First-principles data

Formula & System & Functional & Remark & Mean F-Hf ICOHP (added F bonded to 1 Hf) [eV] & Mean F-Hf bond order ICOBI (added F bonded to 1 Hf) \\
\hline
clean HfN(100) surface after uptake of 7.4 F atoms/nm² & 0.81 nm² supercell & r2SCAN+rVV10 & from a provisional projection; r2SCAN+rVV10's magnetism here may be an artefact & -7.71 & 0.92 \\